Simulation summary

Within PBEsol+SOC, CaCu2InS4 [I-42m] is found to have a density of states within about 0.2 eV of the Fermi level of 0.319 states/eV per atom.

Ti$_{4}$PdAg$_{3}$ [P4/mmm] was studied in r²SCAN, where its density of states within about 0.2 eV of the Fermi level equals 1.201 states/eV per atom.

Within r²SCAN, IrPd$_{5}$As [P4/mmm] is found to have a density of states within about 0.2 eV of the Fermi level of 0.726 states/eV per atom, a spin polarisation near the Fermi level of -29.29 % and a largest spin moment on one atom of 1.073 μB.

Within r²SCAN, HfMo$_{2}$Si$_{2}$C$_{5}$ [R3m] (remark: doubtful: the average over energy may be far from the value at the Fermi level itself, and can even change the other way) is found to have a density of states within about 0.2 eV of the Fermi level of 0.357 states/eV per atom.

Within HSE, Li2Cu [I4/mmm] (on the lattice of Ag2Cu) is found to have a density of states within about 0.2 eV of the Fermi level of 0.347 states/eV per atom and a mean Fermi velocity of 7.774 10⁵ m/s.

Hf$_{4}$RhZn [P4/mmm] was studied in GGA-PBEsol, where its density of states within about 0.2 eV of the Fermi level equals 0.614 states/eV per atom, its shear modulus (Hill average) equals 62.81 GPa, its Young's modulus (Hill average) equals 163.5 GPa, its elastic constant C11 equals 216.2 GPa, its elastic constant C12 equals 102.4 GPa and its elastic constant C13 equals 109.1 GPa.

Hf3Si2 [P4/mbm] (-0.5% biaxial strain in the (001) plane) was studied in r²SCAN, where its density of states within about 0.2 eV of the Fermi level equals 0.617 states/eV per atom, its energy relative to the unstrained cell equals 0.832 meV/atom and its mean in-plane stress, positive in tension equals -1.543 GPa.

MnInAl$_{2}$ [I4/mmm] was studied in HSE, where its density of states within about 0.2 eV of the Fermi level equals 0.395 states/eV per atom, its spin polarisation near the Fermi level equals -20.96 % and its largest spin moment on one atom equals 4.269 μB.

Within OFR2, BaPdAlSi2 [I4mm] is found to have a density of states within about 0.2 eV of the Fermi level of 0.348 states/eV per atom.

Within LDA, Sc$_{2}$SbS [P-6m2] is found to have a density of states within about 0.2 eV of the Fermi level of 0.511 states/eV per atom, a mean Fermi velocity of 3.991 10⁵ m/s, a shear modulus (Hill average) of 52.33 GPa, a Young's modulus (Hill average) of 131.4 GPa, an elastic constant C11 of 129.6 GPa and an elastic constant C12 of 47.63 GPa.

BaYPd$_{2}$Al$_{4}$ [Amm2] was studied in HSE, where its density of states within about 0.2 eV of the Fermi level equals 0.425 states/eV per atom, its shear modulus (Hill average) equals 30.32 GPa, its Young's modulus (Hill average) equals 78.64 GPa, its Poisson's ratio (Hill average) equals 0.297, its longitudinal speed of sound in a polycrystal equals 4.462 km/s and its transverse speed of sound in a polycrystal equals 2.397 km/s.

IrPt [P4/mmm] was studied in HISS, where its density of states within about 0.2 eV of the Fermi level equals 0.898 states/eV per atom.